Nb$_{2}$AuC (No. 194) was studied in HSE06 hybrid DFT, where its volume per atom equals 14.8 A^3/atom. Within r2SCAN meta-GGA, BaPdS$_{2}$O$_{6}$ (No. 15) is found to have a volume per atom of 16.3 A^3/atom.